Computed values

Calculations on As4SO3 (P1) with rVV10 yield an average distance from O to its 2 nearest neighbors of 1.896 angstrom.

Calculations on monoclinic Ag₂Al₂S₃O (Pc, No. 7) with DFT-HSE06 yield an average distance from O to its 2 nearest neighbors of 1.730 angstrom and an average distance from S to its 2 nearest neighbors of 2.271 angstrom.

Calculations on orthorhombic SiSO (I2₁2₁2₁, No. 24) with DFT-r2SCAN yield an average distance from O to its 2 nearest neighbors of 1.635 angstrom.

With rVV10, we obtain for triclinic As₂SO (P1̄, No. 2) an average distance from O to its 2 nearest neighbors of 1.876 angstrom.